First-principles data

Compound & Case & Method & Highest harmonic wavenumber [cm-1] \\
\hline
aqueous [Cd(CH2N5)(H2O)5]⁺ & distorted octahedral, singlet, ligand bound by 1 ring N; ligand, in any protonation state: 5-aminotetrazolate & B3LYP-D4/C-PCM with no outer waters & 3829 \\